First-principles data

[DD-PBE0 on HSE06 geometries] low quartz (silica), Zr–vacancy defect pair (Zr_Si–V_Si), charge -1, spin 1/2, about C1 symmetry, nucleus: O with 2 Si at 1.61 to 1.62 Å, 2.72 Å from the atom with the most spin: isotropic ¹⁷O hyperfine coupling a = -4.60 MHz, axial ¹⁷O hyperfine coupling b (A∥ = a + 2b) = -1.63 MHz, quadrupole coupling eQVzz/h of ¹⁷O = -5.78 MHz, net spin on the atom (in its Voronoi cell) = 0.007 electrons